{"compound": "cesium hexafluorotantalate", "space_group": "R-3", "system": "gap: HSE06, wavelength: 589, thickness: 500", "method": "r²SCAN with independent particles and HSE06's gap, at 589 nm", "sub-direct-gap refractive index n(589 nm)": 1.50, "birefringence Δn at 589 nm for a photon energy below the direct gap": 0.012}
{"compound": "potassium barium bromide K2BaBr4", "space_group": "I-42d", "method": "the Bethe-Salpeter equation (on r²SCAN's bands)", "BSE-calculated electron–hole binding energy of the lowest-lying spin-singlet exciton [eV]": 0.912, "energy separation from S1 to the first bright excitonic state [meV]": 70, "splitting between the lowest singlet and the first non-dark singlet [meV]": 0.000, "energy of the lowest singlet exciton relative to the lowest triplet [meV]": 109.3}
{"compound": "KGe5P7", "space_group": "Pmc21", "method": "r²SCAN+rVV10", "enthalpy of formation [eV per atom]": -0.14}
{"compound": "rubidium yttrium telluride RbYTe2", "space_group": "P63/mmc", "method": "r²SCAN+rVV10", "lattice contribution to the thermal conductivity along the least conducting axis at 300 K, calculated by solving the BTE with the r²SCAN functional [W m⁻¹ K⁻¹]": 1.97, "fractional contribution of intermode tunnelling to κph at T = 300 K from the phonon Boltzmann equation in r2SCAN [%]": 3, "average phonon linewidth-to-frequency ratio at 300 K from the Boltzmann transport equation with r2SCAN [%]": 1.4, "ratio of κL in the most conductive direction to that in the least conductive at 300 K (Boltzmann transport, r²SCAN)": 1.57, "r2SCAN BTE mean free path Λ50 at 50% thermal conductivity accumulation at 300 K [nm]": 15.7, "average LTC at 300 K excluding isotope scattering, from r2SCAN Boltzmann transport calculations [W m⁻¹ K⁻¹]": 2.75}
{"compound": "CaTiF6", "space_group": "R-3", "method": "r2SCAN", "net magnetization [μB per atom]": 0.00}
{"compound": "SrGaZrN3", "space_group": "R3m", "method": "r²SCAN+rVV10", "volume [Å³/atom]": 13.5}
{"compound": "cubic perovskite cesium magnesium fluoride", "method": "r²SCAN+rVV10", "density ρ [g/cm³]": 4.90, "energy above the convex hull of competing phases [meV/atom]": 36, "E_coh per atom [eV per atom]": 4.57}
{"compound": "scandium molybdenum carbide ScMo3C4", "space_group": "P-3m1", "method": "PBE", "volume [Å³/atom]": 10.7}
{"compound": "titanium nitride", "space_group": "P63/mmc", "method": "r2SCAN", "density ρ [g/cm³]": 5.37, "energy above the convex hull of competing phases [meV/atom]": 57, "E_coh per atom [eV per atom]": 6.62, "DOS at the Fermi level [per eV per atom]": 0.41, "experiment": "TiN (Fm-3m): density 5.3 g/cm³; TiN (rock-salt, Fm-3m): cohesive energy 6.7 eV per atom"}
{"compound": "TiTe3", "space_group": "P21/m", "system": "no spin", "method": "r²SCAN+rVV10", "density ρ [g/cm³]": 6.56, "E_coh per atom [eV per atom]": 3.69, "DOS at the Fermi level [per eV per atom]": 0.338}
{"compound": "sodium aluminum sulfide NaAlS2", "space_group": "Cc", "method": "r2SCAN", "high-frequency relative permittivity": 3.90}
{"compound": "magnesium palladium phosphide Mg2PdP", "space_group": "Fm-3m", "method": "r2SCAN", "enthalpy of formation [eV per atom]": -0.42}
{"compound": "Li2ZrS3", "space_group": "C2/c", "method": "r2SCAN", "static εr": 36.8}
{"compound": "CdSnTeO6", "space_group": "R3", "method": "HSE06", "theoretical bandgap [eV]": 3.34}
{"compound": "TaAs", "space_group": "P-6m2", "method": "r2SCAN", "enthalpy of formation [eV per atom]": -0.64}
{"compound": "bismuth phosphate", "space_group": "C2", "system": "start: r²SCAN", "method": "GW (G0W0 from r²SCAN)", "theoretical bandgap [eV]": 5.91, "experiment": "BiPO4 (phase not stated): band gap 3.85 eV"}
{"compound": "Na3Hg", "space_group": "P63/mmc", "method": "r²SCAN+rVV10", "volume [Å³/atom]": 29.4}
{"compound": "calcium thallium nitride Ca3TlN", "space_group": "Pm-3m", "method": "phonons alone in r²SCAN, at 300 K", "electron λ_mfp (300 K, r2SCAN) [nm]": 5.8}
{"compound": "lithium copper indium sulfide LiCuIn2S4", "space_group": "I-4", "method": "r²SCAN's bands fitted to HSE06's (with spin-orbit coupling)", "HSE06 band gap of the underlying bands, including spin–orbit coupling [eV]": 2.06}
{"compound": "potassium lanthanum sulfide", "space_group": "R-3m", "method": "HSE06", "theoretical minimum vertical gap between the valence and conduction bands [eV]": 3.79}
{"compound": "Cs2BrClF8", "space_group": "Immm", "method": "r2SCAN", "density ρ [g/cm³]": 3.86, "energy above the convex hull of competing phases [meV/atom]": 23, "E_coh per atom [eV per atom]": 2.57}
{"compound": "magnesium osmium boride MgOsB4", "space_group": "Cmmm", "method": "r2SCAN", "volume [Å³/atom]": 9.5}
{"compound": "calcium imide", "space_group": "Pnma", "method": "evGW0", "theoretical bandgap [eV]": 4.39}
{"compound": "lithium nickel cobalt oxide Li2NiCoO4", "space_group": "P2/m", "method": "derived from r²SCAN+U and from harmonic phonons (PBEsol)", "harmonic volumetric lattice heat capacity CV/V at 298 K (PBEsol) [MJ/(m³·K)]": 3.82}